Calculated properties

Ag2CuSn (P3m1); WC (remark: doubtful: it includes the strain energy of another functional's geometry); energy of formation 0.18 eV per atom
Ti2CoAl (P4/mmm); DFT (PBE); energy of formation -0.35 eV per atom
Dy2Mn12P7 (P-6); DFT (PBE); energy of formation -0.71 eV per atom
NdAgNi6O8 (R-3); PBE+U; energy of formation -1.17 eV per atom
gamma′-Fe4C (Pm-3m), ferromagnetic; WC (remark: doubtful: it includes the strain energy of another functional's geometry); energy of formation 0.09 eV per atom
YScN2 (P4/mmm); DFT (PBEsol); energy of formation -1.90 eV per atom
Mo4SSe5Te2 (Pm); DFT (PBE) (remark: doubtful: it includes the strain energy of another functional's geometry); energy of formation -0.57 eV per atom
BaSr2Sn3O9 (P4/mmm); AM05; energy of formation -2.28 eV per atom
Si2P2O (Cmc21); SevenNet-0+D3(BJ) (machine-learned potential); energy of formation -0.75 eV per atom
InGa3N4 (Pm-3m); DFT (PBE) (remark: doubtful: it includes the strain energy of another functional's geometry); energy of formation 0.02 eV per atom
ZnSe2 (P63/mmc); PET-MAD-S 1.6 (machine-learned potential) (remark: doubtful: it includes the strain energy of another functional's geometry); energy of formation -0.10 eV per atom
SnGeSi2O8 (Pmmm); SevenNet-0 (machine-learned potential); energy of formation -2.00 eV per atom
In2GeSiO7 (C2/m), C2/m order with 100% unlike pairs; revPBE; energy of formation -1.77 eV per atom
HgGa5 (P-6m2); DFT (PBEsol); energy of formation 0.05 eV per atom
AuB3P3 (Pm); DFT (PBE); energy of formation 0.15 eV per atom
ScVNbO6 (P-1); PBE+U; energy of formation -3.09 eV per atom
Al3PAsSb (P3m1); DFT (PBE); energy of formation -0.37 eV per atom
SnC7 (P-43m); MACE-MPA-0 (machine-learned potential); energy of formation 1.31 eV per atom
Ag2CdSnO4 (P4mm); rVV10; energy of formation -0.57 eV per atom
NbCu (P63/mmc); DFT (PBE); energy of formation 0.58 eV per atom
CuAgB2C2 (P-3m1); PET-OMat-S (machine-learned potential) (remark: doubtful: it relaxed to a cell whose proportions differ from the given one's by over 8%); energy of formation 0.26 eV per atom
BaPbHf2O6 (Amm2); DFT (PBEsol); energy of formation -3.09 eV per atom
GeSn2N4 (Pm); PET-MAD-S 1.6 (machine-learned potential); energy of formation 0.12 eV per atom
CrSi (Pm-3m); AM05; energy of formation -0.18 eV per atom [measured: CrSi (P213): formation enthalpy -15 kcal/mol, or -0.325 eV/atom (298 K)]